First-principles data

| compound | case | method | remark | result |
|---|---|---|---|---|
| low quartz (SiO2) | Zr_{Si}-Cu_{i}, charge 0, spin 1/2, about C1 symmetry, nucleus: Si with 4 O at 1.59 to 1.62 Å, 4.74 Å from the atom with the most spin | PBEsol on HSE06 geometries | this charge is never the stable one | Voronoi atomic spin population ρ 0.002 electrons |
| anatase TiO2 with 1 S for O in 16 formula units | stress-free | r2SCAN+rVV10 | this method missed its lab check; the rutile cell can't hold a distortion that may lower it; these methods wrongly put other TiO2 phases below rutile | total energy referenced to the rutile polymorph 2.5 meV per formula unit |
| amorphous In-Ga-Zn oxide (In:Ga:Zn = 1:4:1) | O atom (bonded to 2 Ga and 1 Zn; 2.95 Å from the defect) at an O vacancy holding one H (charge +1; as H on metal; the missing O was bonded to 1 In, 1 Ga and 2 Zn; nearest metals Zn at 1.9 Å, Zn at 1.9 Å, In at 2.2 Å, Ga at 2.5 Å and Ga at 3.6 Å) | LAK on r2SCAN geometries | such values missed their lab check; a learned potential made the glass | ¹⁷O C_Q 3.47 MHz |
| gas-phase conversion of NiCl2 to Ni(SiCl3)Cl via silylation by Si2Cl6 with release of SiCl4 | - | PW6B95-D3(BJ)//ωB97X-D3(BJ) | not checked against measurements | TS enthalpy relative to isolated reactants (triplet surface, T = 298 K) 52.7 kJ/mol |
| adsorbate-free Ir(111) | band of the symmetric Ir-N stretch of N bonded to two C and two Ir (mixed with the torsion of CH3 bonded to N; motion of the slab's own bonds; one mode per cell) at the reacting site after the step SiMe3* → SiMe2* + Me* (earlier: SiMe3(NMe2) dissociates at its bond to NMe2), simulation cell of 1.0 nm² | DFT (PBEsol) | not checked against measurements; the product may have lower forms | infrared band strength per cell for out-of-plane polarisation 0.5 km/mol |
| amorphous InGaZnO4 with 6.9 OH groups/nm² | surface Zn atom (bonded to 3 O, and to N of the adsorbate; 1.0 Å below the adsorbate-free surface's top heavy atom) beside intact adsorbed (3-dimethylaminopropyl)dimethylindium, at a coverage of 0.86/nm² | HSE06 ΔSCF on r2SCAN+rVV10 geometries | its lab check passed, but had no case like this; one small patch, and a learned potential made the glass; the surface is metastable, as it has a lower form; partly dissociated, with a bond stretched by over 18%; a bond of the surface opens | Zn 2p3/2 binding energy shift relative to the substrate peak 0.20 eV |
| Zr_Al in RuAl(110) (Al/Ru-terminated, site depth 2.1 Å) | - | rev-vdW-DF2 | - | h_Zr above the clean-surface top atomic plane -2.04 Å; off-centre displacement of the zirconium atom 0.08 Å; distance between Zr and the closest Ru atom 2.66 Å; distance between Zr and the closest Al atom 2.98 Å; Bader effective charge of Zr 1.43 e; maximum relaxation distance of any host atom 0.17 Å |
| wurtzite GaN | V_{Ga}-F_{i}, spin-polarized, total moment 2 μB at charge state 0 and 1 μB at charge state -1 | r2SCAN meta-GGA | the same atoms are lower as another defect; the spin is unsure; from an extrapolated curve; such barriers missed their lab check, and real ones can be far lower | E_b,n (classical, CC diagram, q = 0 before capture) 0.57 eV; classical activation energy for hole capture at charge -1, from the CC diagram 0.45 eV |
| amorphous In-Ga-Zn-O (In:Ga:Zn = 1:2:1) | In atom (bonded to 6 O; to 5 O without the defect; 3.86 Å from the defect) at an O vacancy holding one H (charge +1; as H on metal; the missing O was bonded to 1 In and 2 Zn; nearest metals Zn at 1.9 Å, In at 1.9 Å, Zn at 1.9 Å, Ga at 3.5 Å and Ga at 3.7 Å) | LAK on r2SCAN geometries | such values missed their lab check, which had only other elements; a learned potential made the glass; includes a lasting rearrangement of the glass | ¹¹⁵In NQCC (C_Q) 184 MHz |
| bare Ta(110) substrate | ordered monolayer of the carboxylic acid C12H22O2 (R-COOH → RCOO* + ½ H2, R = undec-10-enyl), areal density 3.72 nm⁻², 2-molecule supercell | rev-vdW-DF2 | not checked against measurements; a carboxylate has bent over, and binds through its carbon too | monolayer formation energy per molecule from the uncoated substrate and the vapor (negative values favorable) -4.30 eV; areal reaction energy ΔE/A (uncoated surface and gas as reference, ΔE < 0 favorable) -16.0 eV/nm² |
| otherwise H-covered diamond(110) | reaction Cl* + H* → HCl(g) (recombinative desorption) at two bonded surface atoms (C-Cl and C-H), 1.07 nm² cell | r2SCAN+rVV10 | this method missed its lab check on barriers; a higher saddle may lie on the way; the saddle may be that of another motion | ΔE‡ 2.31 eV; reverse barrier from the adsorbed products 0.07 eV; overall barrier height, largest energy difference between any state and a later, higher one, counting desorption 2.43 eV |
| amorphous phase of Ru54Al36C10 | rapidly cooled from the liquid state | DFT (PBEsol) | a learned potential made the glass | gravimetric density 8.23 g/cm^3 |